{"formula": "4H-SiC", "case": "Sn substitutional on C, 4H, C(h) site, q = +1, S = 1/2", "xc": "HSE06 (partly with r²SCAN force constants) + T-matrix", "remark": "not checked against measurements; the defect's scattering is probably a little low; a charged defect's resonance can depend on the cell's size; leaves out scattering by the defect's spin or reorientation; rough, as its electronic state depends on the k-points", "lowest phonon scattering resonance frequency (sharp or broad) from phase-shift analysis [THz]": 3.5}